DFT results

r2SCAN+D3(BJ) gives Al substituting for Sn (site 2 of 2) in ZrNbSn2S8 in Pm (1 in 8) a D(E) averaged from about 0.4 eV below to about 0.4 eV above EF of 0.192 states/eV per atom.
BEEF-vdW gives a rhodium substitutional on silicon in η-Fe5Si3 (substituted fraction x = 1/12) (remark: doubtful: the cells may differ in a second way, such as a distortion that only some of them made, so their differences needn't come from the stated change) a D(E) averaged from about 0.4 eV below to about 0.4 eV above EF of 0.819 states/eV per atom, a spin polarization P close to the Fermi level of -47.08 %, a net spin magnetization integrated over the cell of 37.13 μB and a largest on-site spin moment of 2.631 μB.
SG4 predicts that a titanium substitutional on scandium (site 2 of 3) in Sc5PtAu4 in P4/mmm (substituted fraction x = 1/20) has a D(E) averaged from about 0.4 eV below to about 0.4 eV above EF of 0.848 states/eV per atom.
r2SCAN+SOC predicts that a neutral ruthenium vacancy (14-fold site) in V2MoRu3 in P4/mmm (24-atom simulation cell) has a D(E) averaged from about 0.4 eV below to about 0.4 eV above EF of 0.898 states/eV per atom.